Calculated properties

Q: What does r2SCAN+SOC give for a neutral S vacancy (VS) (site 3 of 3) in a sheet of WMoS3Se (36 atoms per supercell, pure elements as reference) (remark: doubtful: it includes the strain energy of another functional's geometry)?
A: The formation energy E_f is 3.1 eV.

Task: estimate the LDA result for the rutile iridium(IV) oxide (101) surface (film 10.3 angstroms in thickness).
Answer: WF 5.6 eV

Task: estimate the LDA result for the ScAgZn2 (110) surface in Fm-3m, #225 (film 4.5 angstroms in thickness).
Answer: electronic DOS in a window of about ±0.2 eV centered on the Fermi energy 0.665 states/eV per atom

Task: estimate the HSE06 result for ZrTi2Al5 in C2/m, #12.
Answer: electronic DOS in a window of about ±0.4 eV centered on the Fermi energy 0.373 states/eV per atom